amorphous In-Ga-Zn oxide (In:Ga:Zn = 5:1:3), In atom (bonded to 5 O at 2.01 to 2.50 Å), defect-free, quenched sample 5
functional: r²SCAN with semicore states
remark: such values missed their lab check, which had only other elements; a learned potential made the glass
¹¹⁵In nuclear quadrupole coupling constant (C_Q): 341 MHz

amorphous In-Ga-Zn-O (In:Ga:Zn = 2:3:1), In atom (bonded to 5 O at 2.09 to 2.29 Å), defect-free quenched configuration #7
functional: r²SCAN with semicore states
remark: such values missed their lab check, which had only other elements; a learned potential made the glass
¹¹⁵In nuclear quadrupole coupling constant (C_Q): 151 MHz

amorphous ternary oxide containing indium and gallium in a mole ratio of 2 to 1, In atom (neighbours O at 2.16, 2.19, 2.24, 2.24 and 2.29 Å; H at 1.89 Å; nearest metal In at 3.29 Å; 1.89 Å from the defect) at an O vacancy holding one H (charge +1; as H on metal; the missing O was bonded to 4 In; nearest metals In at 2.0 Å, In at 2.2 Å, In at 2.3 Å, In at 2.6 Å and In at 3.6 Å)
functional: r2SCAN meta-GGA
remark: such values missed their lab check, which had only other elements; a learned potential made the glass
¹¹⁵In nuclear quadrupole coupling constant (C_Q): 80 MHz
η (EFG): 0.36

amorphous In-Ga-Zn oxide (In:Ga:Zn = 4:1:1), In atom (bonded to 5 O and 1 H; to 6 O without the defect; 2.01 Å from the defect) at an O vacancy holding one H (charge +1; as H on metal; the missing O was bonded to 4 In; nearest metals In at 2.1 Å, In at 2.3 Å, In at 2.5 Å, In at 2.6 Å and Ga at 3.3 Å)
functional: LAK on r²SCAN geometries
remark: such values missed their lab check, which had only other elements; a learned potential made the glass; the sign means little, as η is near 1
¹¹⁵In nuclear quadrupole coupling constant (C_Q): 176 MHz

amorphous ternary oxide containing indium and zinc in a mole ratio of 5 to 1, In atom (bonded to 6 O at 2.08 to 2.32 Å), defect-free quenched configuration #5
functional: r²SCAN with semicore states
remark: such values missed their lab check, which had only other elements; a learned potential made the glass
¹¹⁵In nuclear quadrupole coupling constant (C_Q): 220 MHz

amorphous ternary oxide containing indium and zinc in a mole ratio of 2 to 1, In atom (bonded to 5 O; to 6 O without the defect; 3.78 Å from the defect) at an O vacancy holding one H (charge +1; as H on metal; the missing O was bonded to 3 In and 1 Zn; nearest metals In at 2.1 Å, Zn at 2.4 Å, In at 2.6 Å, In at 2.7 Å and In at 3.0 Å)
functional: HSE06 on r²SCAN geometries
remark: such values missed their lab check, which had only other elements; a learned potential made the glass; includes a lasting rearrangement of the glass
¹¹⁵In nuclear quadrupole coupling constant (C_Q): 278 MHz

amorphous In-Ga-Zn oxide (In:Ga:Zn = 3:2:1), In atom (bonded to 4 O and 1 H; to 5 O without the defect; 1.87 Å from the defect) at interstitial H (charge -1; as H on metal; nearest metals In at 1.8 Å, In at 1.9 Å, In at 2.7 Å, In at 3.0 Å and Zn at 3.2 Å)
functional: HSE06 on r²SCAN geometries
remark: such values missed their lab check, which had only other elements; a learned potential made the glass; usually not the lowest form at this charge
¹¹⁵In nuclear quadrupole coupling constant (C_Q): 318 MHz

amorphous ternary oxide containing indium and gallium in a mole ratio of 1 to 1, In atom (bonded to 5 O; 3.76 Å from the defect) at an O vacancy (charge 0; the missing O was bonded to 2 In and 1 Ga; nearest metals Ga at 1.6 Å, In at 2.0 Å, In at 2.3 Å, In at 3.6 Å and In at 3.7 Å)
functional: HSE06 on r²SCAN geometries
remark: such values missed their lab check, which had only other elements; a learned potential made the glass; the sign means little, as η is near 1
¹¹⁵In nuclear quadrupole coupling constant (C_Q): 155 MHz

amorphous In-Ga-Zn-O (In:Ga:Zn = 10:1:1), In atom (bonded to 5 O at 2.06 to 2.28 Å), defect-free quenched configuration #7
functional: r²SCAN with semicore states
remark: such values missed their lab check, which had only other elements; a learned potential made the glass
¹¹⁵In nuclear quadrupole coupling constant (C_Q): 249 MHz

amorphous In-Ga-Zn oxide (In:Ga:Zn = 3:1:1), In atom (bonded to 6 O; 3.97 Å from the defect) at an O vacancy (charge 0; the missing O was bonded to 4 In; nearest metals In at 1.9 Å, In at 2.3 Å, In at 2.6 Å, In at 2.6 Å and In at 2.8 Å)
functional: LAK on r²SCAN geometries
remark: such values missed their lab check, which had only other elements; a learned potential made the glass; it may ionize in a larger cell
¹¹⁵In nuclear quadrupole coupling constant (C_Q): -176 MHz

amorphous ternary oxide containing indium and gallium in a mole ratio of 3 to 1, In atom (bonded to 5 O and 1 H; to 6 O without the defect; 2.04 Å from the defect) at interstitial H (charge -1; as H on metal; nearest metals In at 1.8 Å, In at 2.0 Å, Ga at 2.9 Å, In at 3.1 Å and In at 3.3 Å)
functional: HSE06 on r²SCAN geometries
remark: such values missed their lab check, which had only other elements; a learned potential made the glass; usually not the lowest form at this charge
¹¹⁵In nuclear quadrupole coupling constant (C_Q): -275 MHz

InGaZnO<sub>4</sub> in the amorphous state, In atom (with a share of the trapped electrons; neighbours O at 2.10, 2.17, 2.21 and 2.33 Å; H at 1.93 Å; nearest metal In at 2.98 Å; 1.68 Å from the defect) at an O vacancy holding one H (charge -1; as H on metal; the missing O was bonded to 3 In; nearest metals In at 1.7 Å, In at 1.8 Å, In at 2.2 Å, Zn at 3.1 Å and In at 3.2 Å)
functional: HSE06 on r²SCAN geometries
remark: such values missed their lab check, which had only other elements; a learned potential made the glass; it may ionize in a larger cell; metals trap two of the electrons, and in HSE06 such forms are almost never as stable as charge +1; the sign means little, as η is near 1
¹¹⁵In nuclear quadrupole coupling constant (C_Q): 236 MHz
η (EFG): 0.89